Crystal  Case  Method  Remark  Result
the gas-phase reaction Al(CH3CH(CH3)O)(C2H5)2 → Al(C2H5)2 + CH3CH(CH3)O  -  a collision-limit estimate on r2SCAN-D4//PBE0-D3(BJ) with Lindemann falloff  not checked against measurements  log10 of the upper-bound rate coefficient in s⁻¹ (300 °C, 100 Pa N2 buffer gas) -22.3
TiN(001)/m-HfO2(010)/TiN(001) stack  O atom (bonded to 3 Hf at 2.08 to 2.12 Å; 3.1 Å from the defect's centre; 4.3 Å into the monoclinic HfO2(010) from the electrode's outer plane) at N on O's site (4.3 Å into the monoclinic HfO2(010) from the electrode's outer plane) in a stack  PBEsol ΔSCF on r2SCAN geometries  atoms' shifts narrowly missed their lab check; one small model of the interface; the stack has a lower, rebuilt form; includes a wider rearrangement of the stack  ΔE_B(O 1s) relative to the same atom in the defect-free system 0.61 eV; O 1s initial-state shift referenced to the same atom without the defect 0.55 eV; final-state (screening) contribution to the O 1s binding energy shift relative to the same atom in the defect-free structure 0.06 eV
gaseous TiCl3(OAc)⁻  doublet, anion of: (acetato)trichlorotitanium  ωB97X-D3(BJ)  -  highest Hirshfeld spin population among the chlorine atoms 0.03; Hirshfeld spin population on the acetato ligand 0.03
the gas-phase ligand exchange Zn(CH3)2 + Si2H6 → ZnH(CH3) + CH3SiH2SiH3  -  ωB97X-D3(BJ)  -  reaction entropy ΔS_r (298 K, 1 bar) 2.6 J/(mol K); zero-point energy correction to the reaction enthalpy 0.9 kJ mol⁻¹
bare Ru(0001) slab  reaction [C4H10O3P]H* + Ru(EtCp)(dmpd) → [C4H10O3P]Ru(EtCp)* + Hdmpd (Ru(EtCp)(dmpd) = (2,4-dimethylpentadienyl)(ethylcyclopentadienyl)ruthenium) at a full inhibitor layer of butylphosphonic acid (bound by BuPO3H2 → PC4H10O3* + ½ H2; 5.7 per nm²), 1.57 nm² cell, gas at 10 Pa  transition-state theory on rev-vdW-DF2//r2SCAN+rVV10  not checked against measurements; from a constrained structure, not a true saddle; the reference layer relaxed to a lower form; with estimated vibrations  activation energy of the reaction from the adsorbed state, from the local Arrhenius slope at 250 °C 7.09 eV; log10[k(250 °C)/s⁻¹] for the adsorbed precursor state reacting -54.3; log10 γ (γ = reaction probability per collision) at 250 °C -69.1
a-Al2O3 slab with 7.2 surface OH per nm²  reaction [C4H9O3P]H* + HfCl4 → [C4H9O3P]HfCl3* + HCl at a full inhibitor layer of butylphosphonic acid (bound by BuPO3H2 + OH* → PC4H10O3* + H2O; 5.4 per nm²), less one molecule per cell,, 1.11 nm² cell, gas at 10 Pa  transition-state theory on HSE06-D3(BJ)//r2SCAN+rVV10  not checked against measurements; a chelated product may be lower; one patch of a glass that a learned potential made; the reference layer relaxed to a lower form; the slab has a lower form; with estimated vibrations  log10(net TOF / s⁻¹) at 150 °C, without competing reactions 1.4; log10(net TOF / s⁻¹) at 250 °C, without competing reactions 1.0; log10(net TOF / s⁻¹) at 350 °C, without competing reactions 0.8
amorphous Si3N4 with 4.3 NH2 and 4.3 NH per nm²  Br atom (bonded to Hf; one of 4 alike) of intact adsorbed HfBr4, coverage 0.86 per nm²  PBEsol ΔSCF on r2SCAN+rVV10 geometries  not checked against measurements; one small patch, and a learned potential made the glass; the surface is metastable, as it has a lower form; at best metastable, as a reacted form is lower  Br 3d5/2 XPS chemical shift referenced to the Br atom bonded to Hf in the free HfBr4 molecule -3.49 eV
planar-constrained hexagonal h-AlN with 16.7% of the cations replaced by Lu  clamped to the wurtzite phase's (0001) plane at +3% biaxial strain, one quasi-random Al40Lu8N48 cell  LDA  not checked against measurements  energy referenced to the wurtzite film 154.5 meV per formula unit
bare W(110)  reaction MoOCl4 → MoOCl3* + Cl* at a full inhibitor layer of bis(dimethylamino)dimethylsilane (bound by SiMe2(NMe2)2 → SiC4H12N* + C2H6N*; 1.3 per nm²), 1.48 nm² cell, gas at 10 Pa  transition-state theory on optB88-vdW//r2SCAN+rVV10  not checked against measurements; from a constrained structure, not a true saddle; other bonds change too; with estimated vibrations  log10 of the rate constant of the reverse reaction in s⁻¹ at 400 °C 7.4
HCl(ads) → Cl(ads) + H(ads) on Rh(111) with 7.0 Cl atoms per nm² preadsorbed  1.01 nm² cell  harmonic transition-state theory on RPBE//rev-vdW-DF2  -  200 °C forward rate constant, log10(k/s⁻¹) 4.2; 300 °C forward rate constant, log10(k/s⁻¹) 5.6; 400 °C forward rate constant, log10(k/s⁻¹) 6.6; log10 of the site-normalized backward rate constant in s⁻¹ at unit coverages, 300 °C 9.2
gas-phase dissociative electron attachment e⁻ + ZnMe(OAc) → Zn(OAc) + CH3⁻  -  B2GP-PLYP-D3(BJ)//ωB97X-D3(BJ)  not checked against measurements  thermochemical threshold at 0 K 3.12 eV
S absorbed interstitially just under the Si-terminated CoSi2(111) surface  2.0 S atoms/nm², most stable site up to 2.58 Å deep  r2SCAN+rVV10 on rescaled rev-vdW-DF2 geometries  the same calculation in rev-vdW-DF2 missed its lab check on pure metals; the thin clean slab is slightly more stable with its upper planes slid; metastable, as a structure with a displaced host atom lies over 1 eV lower  absorption energy (S referenced to gas-phase H2S − H2, negative = exothermic) 3.73 eV; energy relative to adsorbed S 4.86 eV